Calculated properties

rev-vdW-DF2 gives the dissociation step *CH$_3$C(C)O → *CH$_3$CO + *C on the (111) facet of Pt a d(C–C) at the saddle point for the bond being cleaved of 1.99 Å, an absolute value of the transition-state imaginary frequency, frozen slab of 371 1/cm, a net Bader charge of the adsorbate at the transition state of -0.18 e and a zero-point energy contribution to the forward activation barrier of -0.06 eV.